GGA-PBEsol predicts that tetragonal Al₄P₂BiSb (space group P4̄m2, #115) (remark: doubtful: the gap is so narrow that the bands may be inverted) has a conduction-band effective mass of 0.25 m_e. PET-OMat-S (machine-learned potential) predicts that YLu3S8 (space group P1) (remark: without LO-TO splitting) has a highest-frequency Γ mode without LO–TO splitting of 489 cm^-1.